First-principles data

With MACE-MPA-0 (machine-learned potential), we obtain for RhCuZr2 (Cmmm) (1 + 1 superlattice) a ΔHf of -0.4 eV/atom.
With SevenNet-0 (machine-learned potential), we obtain for PtNiMo2 (P2/m) (2 + 2 superlattice) a volume per atom of 14 Å³/atom.